When W2ZrS6 (space group P3m1) (-1% biaxial strain in the (0001) plane) is calculated with PBE+D3(BJ) (remark: doubtful), the density of states within about 0.2 eV of the Fermi energy is 0.134 states/eV per atom.

We ran PBE on CuInO2 (space group P4mm) and found that its density of states within about 0.2 eV of the Fermi energy is 0.366 states/eV per atom and its ⟨v_F⟩ is 4.900 10⁵ m/s.

When AgCu2In (space group F-43m) is calculated with WC, the density of states within about 0.2 eV of the Fermi energy is 0.266 states/eV per atom and the ⟨v_F⟩ is 12.88 10⁵ m/s.

When ThOs2Si2 (space group I4/mmm) (+1.5% uniaxial strain along [001]) is calculated with TPSS, the density of states within about 0.2 eV of the Fermi energy is 0.521 states/eV per atom.

When PdNi3 (space group Cmmm) (+0.5% uniaxial strain along [001]) is calculated with PW91, the density of states within about 0.2 eV of the Fermi energy is 1.654 states/eV per atom, the spin polarization P close to the Fermi level is -79.78 % and the maximum local spin moment is 0.770 Bohr magnetons.

When V3BiSb (space group R-3m) (+1% biaxial strain in the (0001) plane) is calculated with PBEsol+SOC, the density of states within about 0.2 eV of the Fermi energy is 1.093 states/eV per atom.

When CuSbF2I2 (space group P4mm) is calculated with PBE+D3(BJ), the density of states within about 0.2 eV of the Fermi energy is 0.097 states/eV per atom.

We ran PBEsol on TiWO5 (space group Amm2) (+4.5% shear strain between [100] and [010]) and found that its density of states within about 0.2 eV of the Fermi energy is 0.088 states/eV per atom, its E(ε) − E(0) is 5.302 meV/atom and its shearing stress is 2.910 GPa.